Simulation summary

Cl-decorated O vacancy near the interface of amorphous HfO₂ on amorphous SiO₂, at a depth of 5.5 Å in amorphous HfO₂ from interface 1; HSE06 (remark: one site in one model; the glass itself may hold the carrier; includes a wider rearrangement of the stack; its depth differs with its charge; this method missed its lab check); 0/-1 CTL referenced to the VBM of amorphous HfO₂ 5.08 eV